DFT results

HSE gives Zr₅Zn (No. 189) (+0.75% shear strain between [1-100] and [11-20]) a theoretical E_gap of 0.0 eV.
HSE06+D3 gives Si₃H₁₂GaN (No. 160) a ρ of 1.419 g/cc, an avg. NN distance r_NN of 1.516 Å, an a of 10.32 Å, a lattice parameter c of 6.850 Å and a mean distance d_avg of the 3 nearest atoms from the Si site of 1.478 Å.
SevenNet-0 (machine-learned potential) predicts that YCuInGa₄ (No. 123) has a compression modulus of 59 GPa.
r²SCAN gives MgCdHf₂O₆ (No. 38) a conduction-band effective mass of 0.44 m₀.